First-principles data

With optB86b-vdW, we obtain for a (10-10)-oriented surface of TiWP2 (#164) (11.0 Å film) (remark: doubtful: it includes the strain energy of another functional's geometry) a surface energy σ of 1.93 J/m2.

Calculations on O substituting for C (next to 1 Al) in Y3AlC3 (Pmma) (1 in 12) with HSE06 yield an energy of substitution of -4.34 eV.

With LDA, we obtain for a neutral Rh-on-Hf antisite in Hf2RhAl3 (R-3m) (24-atom cell, from the pure elements) (remark: doubtful: it includes the strain energy of another functional's geometry) a formation energy E_f of 0.06 eV.

With LDA, we obtain for a substitutional Na impurity at the Pb site (Na_Pb) in lead(IV) oxide (#62) (1 in 8) (remark: doubtful: it includes the strain energy of another functional's geometry) an energy of substitution of 3.86 eV.